First-principles data

At the DFT (r2SCAN) level, VP$_2$ in C2/m (r2SCAN-relaxed structure, b < c < a) shows a v$_F$ (Fermi-surface average) of 3.15 ×10⁵ m/s.